First-principles data

V2WRh [P4/mmm] by DFT (r2SCAN) → mean density of states in a window of roughly ±0.4 eV centred on E_F 1.036 states/eV per atom
MgPtIn [F-43m] by vdW-DF-cx → mean density of states in a window of roughly ±0.4 eV centred on E_F 0.426 states/eV per atom
MnWN2 [P63/mmc], neutral vacant manganese site, 32-site supercell by hybrid DFT (HSE06) → mean density of states in a window of roughly ±0.4 eV centred on E_F 0.157 states/eV per atom, spin polarization near the Fermi level 94.97 %, total magnetization of the cell 33 Bohr magnetons, largest on-site spin moment 4.044 Bohr magnetons
B8 AlP by PBEsol+SOC → mean density of states in a window of roughly ±0.4 eV centred on E_F 0.186 states/eV per atom